Calculated properties

[r²SCAN+U] Cd2Cr3O8 in #2: mh* (14° from b) = 1.6 m_e, hole effective mass at 14° from the normal to the ab plane = 4.0 m_e, mh* (7° from a) = 4.7 m_e
[r2SCAN] NaNpMo2O8 in I-4: valence-band hole effective mass within the ab plane = 7.5 m_e, m*h,∥c = 8.9 m_e
[r²SCAN+rVV10] PbAt2 in #166: valence-band hole effective mass within the ab plane = 0.90 m_e, m*h,∥c = 0.46 m_e
[r2SCAN] MgAl2B28 in P1: hole eff. mass (18° from [1−1−1]) = 0.65 m_e, hole eff. mass (28° from [111]) = 1.6 m_e, hole eff. mass (9° from [01−1]) = 3.0 m_e
[r2SCAN] Rb5NbO4F2 in Amm2: hole effective mass along [100] = 2.3 m_e
[r²SCAN+rVV10] Tl2TbYS4 in #10: effective mass of holes along c* = 0.20 m_e, mh* along b = 0.59 m_e, hole effective mass along [100] = 0.59 m_e
[r2SCAN] 1:2 ordered perovskite barium calcium niobate: valence-band hole effective mass within the ab plane = 2.3 m_e, m*h,∥c = 2.7 m_e
[r2SCAN] ZrO(SO4) (zirconyl sulphate) in #15: m*h (∥ [10−1]) = 1.9 m_e, mh* along b = 34 m_e